Computed values

formula; case; functional; remark; ETS relative to separated reactants [eV]; reverse barrier height with respect to an intermediate [eV]
α-cristobalite SiO2(101) with single silanols (one OH per surface Si) at 4.9 per nm²; "reaction O-Ta(NMe2)4* + OH → O-Ta(NMe2)3(OH)* + NMe2 (ligand's substitution by a radical; following O-H* + Ta(NMe2)5 → O-Ta(NMe2)4* + HNMe2; the grafted Ta is bonded to one O of the surface), 1.63 nm² cell"; HSE06-D3(BJ)//r2SCAN+rVV10; "not checked against measurements; a lower path may exist; the saddle may be that of another motion"; -1.74; 0.35